Calculated properties

[HSE06 hybrid DFT] InGaAl3As5 (indium gallium aluminum arsenide) (Cm), neutral As vacancy (site 4 of 5), calculated in a cell of 30 atoms (remark: doubtful: a missing or small moment may come from starting with too little spin, or none): calculated widest band gap in the vicinity of the Fermi level = 0.838 eV, M_tot per cell = 0.000 μB, maximum spin magnetic moment on a single atom = 0.000 μB
[DD-PBE0] ordered Sc0.4Al0.6N (Imm2), neutral Al vacancy (site 1 of 2), calculated in a cell of 50 atoms (remark: doubtful): calculated widest band gap in the vicinity of the Fermi level = 1.704 eV
[HSE06 hybrid DFT] RuAsSe (P21), substitutional Ge impurity at the As site (site 1 of 2), site fraction 1/12 (remark: doubtful: the run may have ended in a false, metastable or unconverged electronic or spin state): calculated widest band gap in the vicinity of the Fermi level = 1.480 eV, calculated electronic gap between occupied and empty levels = 0.000 eV
[HSE03] CdHg2ZnTe4 (cadmium mercury zinc telluride) (P-4m2), neutral Te vacancy (next to 2 Hg and 2 Zn), calculated in a cell of 32 atoms: calculated widest band gap in the vicinity of the Fermi level = 0.872 eV, calculated electronic gap between occupied and empty levels = 0.872 eV
[HSE06 hybrid DFT] Bi2InS4Cl (C2/m), substitutional Si impurity at the Bi site, site fraction 1/6: calculated widest band gap in the vicinity of the Fermi level = 1.548 eV, calculated electronic gap between occupied and empty levels = 1.548 eV, M_tot per cell = 1 μB, maximum spin magnetic moment on a single atom = 0.279 μB
[evGW@r²SCAN] ilmenite nickel titanium trioxide (remark: not the ground state): calculated widest band gap in the vicinity of the Fermi level = 5.183 eV, calculated electronic gap between occupied and empty levels = 5.183 eV
[vdW-DF] CdZn2O3 (cadmium zinc oxide) (Cc), neutral O vacancy (site 2 of 3), calculated in a cell of 36 atoms: calculated widest band gap in the vicinity of the Fermi level = 1.271 eV, calculated electronic gap between occupied and empty levels = 1.271 eV
[GW (G₀W₀@r²SCAN)] In2S3 (diindium trisulfide) (Pbam), substitutional P impurity at the S site (site 2 of 3), site fraction 1/24: calculated widest band gap in the vicinity of the Fermi level = 1.240 eV, calculated electronic gap between occupied and empty levels = 1.240 eV [observed: undoped In2S3 (I41/amd): band gap 2.1 eV]
[HSE06 hybrid DFT] chalcopyrite cadmium germanium diarsenide, substitutional Be impurity at the Cd site, site fraction 1/8: calculated widest band gap in the vicinity of the Fermi level = 0.644 eV, calculated electronic gap between occupied and empty levels = 0.644 eV [observed: undoped CdGeAs2 (I-42d): band gap 0.53 eV]
[HSE06 hybrid DFT] LaBiTe (lanthanum bismuth telluride) (Pnma): calculated widest band gap in the vicinity of the Fermi level = 0.480 eV, calculated electronic gap between occupied and empty levels = 0.480 eV
[HSE06 hybrid DFT] CuSbSe (Pnma), neutral Cu vacancy, calculated in a cell of 24 atoms: calculated widest band gap in the vicinity of the Fermi level = 0.465 eV, calculated electronic gap between occupied and empty levels = 0.000 eV
[HSE06 hybrid DFT] Sc3InN4 (Pmmn): calculated widest band gap in the vicinity of the Fermi level = 1.632 eV, calculated electronic gap between occupied and empty levels = 1.632 eV
[rev-vdW-DF2] WMoAs2Br2 (P3m1), Se substituting for Br (next to 3 Mo), 1 in 8: calculated widest band gap in the vicinity of the Fermi level = 0.346 eV, calculated electronic gap between occupied and empty levels = 0.000 eV
[HSE06 hybrid DFT] wurtzite zinc monosulfide, substitutional Pd impurity at the Zn site, site fraction 1/18: calculated widest band gap in the vicinity of the Fermi level = 1.556 eV, calculated electronic gap between occupied and empty levels = 1.195 eV, M_tot per cell = 2 μB, maximum spin magnetic moment on a single atom = 1.016 μB [observed: undoped ZnS (2H, P63mc): band gap 3.91 eV (2 K, gap at Gamma)]
[HSE06 hybrid DFT] HfVSi2O7 (C2): calculated widest band gap in the vicinity of the Fermi level = 3.324 eV, calculated electronic gap between occupied and empty levels = 3.324 eV, maximum spin magnetic moment on a single atom = 2.672 μB
[HSE06 hybrid DFT] HgGa4Sb4Te (R3m), substitutional As impurity at the Sb site (site 3 of 4), site fraction 1/16: calculated widest band gap in the vicinity of the Fermi level = 0.395 eV, calculated electronic gap between occupied and empty levels = 0.395 eV
[HSE06+D3(BJ)] Sc2Se3 (scandium sesquiselenide) (R-3m), substitutional As impurity at the Se site (6-fold site), site fraction 1/21: calculated widest band gap in the vicinity of the Fermi level = 1.672 eV, calculated electronic gap between occupied and empty levels = 0.000 eV [observed: undoped Sc2Se3 (Fddd): band gap 2.13 eV]
[DFT (PBEsol)] Cu2ZnSnS4 (copper zinc tin sulphide) (I-4), substitutional Hf impurity at the Zn site, site fraction 1/5: calculated widest band gap in the vicinity of the Fermi level = 0.324 eV, calculated electronic gap between occupied and empty levels = 0.000 eV
[HSE06 hybrid DFT] Cd2HgZn2S5 (Cm), neutral Hg-on-Zn antisite (site 2 of 2), 30-atom cell: calculated widest band gap in the vicinity of the Fermi level = 1.850 eV, calculated electronic gap between occupied and empty levels = 1.850 eV
[HSE06 hybrid DFT] Na2SrSnCl6 (sodium strontium tin chloride) (R3), neutral Na vacancy (site 1 of 2), calculated in a cell of 30 atoms: calculated widest band gap in the vicinity of the Fermi level = 2.924 eV, calculated electronic gap between occupied and empty levels = 1.049 eV, M_tot per cell = 1 μB, maximum spin magnetic moment on a single atom = 0.308 μB
[RS-DDH] SiO2 (silicon(IV) oxide) (C2/c), substitutional Nb impurity at the Si site (site 1 of 2), site fraction 1/18 (remark: doubtful): calculated widest band gap in the vicinity of the Fermi level = 5.274 eV [observed: undoped SiO2 (phase not stated): band gap 9.0 eV (indirect)]
[HSE06 hybrid DFT] Cs2KRhCl6 (cesium potassium rhodium chloride) (Fm-3m), neutral Cl vacancy, calculated in a cell of 40 atoms: calculated widest band gap in the vicinity of the Fermi level = 2.427 eV, calculated electronic gap between occupied and empty levels = 2.427 eV, M_tot per cell = 1 μB, maximum spin magnetic moment on a single atom = 0.747 μB
[GW (G₀W₀@r²SCAN)] Zn5S2SeTe2 (R3m): calculated widest band gap in the vicinity of the Fermi level = 1.514 eV, calculated electronic gap between occupied and empty levels = 1.514 eV
[TASK] Sr2BiNbO6 (R3): calculated widest band gap in the vicinity of the Fermi level = 3.980 eV, calculated electronic gap between occupied and empty levels = 3.980 eV